First-principles data

Q: What does RPBE give for Rh grown pseudomorphically on Pt(100) (remark: the same calculation in r2SCAN+rVV10 missed its lab check on wetting; the program warned about an electronic state)?
A: The energy per atom to add monolayer 2 from the unstrained bulk metal is -0.04 eV and the energy per atom to add monolayer 3 from the unstrained bulk metal is 0.03 eV.